PBE+D3(BJ) gives CdSiNSb in P3m1 (at 0.5 GPa) an average volume per atom of 20.7 Å3/atom.